Compound & System & Functional & Closest O-Mo approach [angstrom] & net Bader charge of the O solute atom [e] & Increase in normal expansion over the pure, solute-free grain boundary [angstrom] \\
\hline
oxygen at the Σ11 [1$\bar{1}$0](332) symmetrical tilt grain boundary in body-centered cubic molybdenum & interstitial occupancy, solute areal density of 4.3×10¹⁴ cm⁻² & r²SCAN & 1.99 & -1.24 & 0.24 \\